DFT results

## BaGeF6 [R-3m, #166]
HSE06 hybrid DFT results
remark: or more
least vertical distance from the electrons' band to the next, near its edge, in HSE06: 3 eV